At the DFT-r2SCAN level, Ge<sub>2</sub>IrO<sub>6</sub> [P-42<sub>1</sub>m] shows a highest magnetic moment on any atom of 0.30 μB, a magnetization of 0.00 T, a magnitude of the spin polarisation P at the Fermi energy of 0.00 % and a lowest energy among non-FM spin configurations, referenced to FM of -13 meV per magnetic atom.